Calculated properties

compound, symmetry, system, theory, strain normal to the (0001) plane [%]
hexagonal hafnium titanium sulfide (Hf5TiS6), P-62m, +2% biaxial strain in the (0001) plane, r²SCAN, -1.246
GeS, P3m1, +2% biaxial strain in the (0001) plane, r2SCAN+rVV10, -2.236
4H-zinc sulfide, -, +1.2% biaxial strain in the (0001) plane, GGA-PBEsol, -0.770
trigonal scandium indium nitride (Sc2InN3), P-3m1, -3.6% biaxial strain in the (0001) plane, r²SCAN, 1.804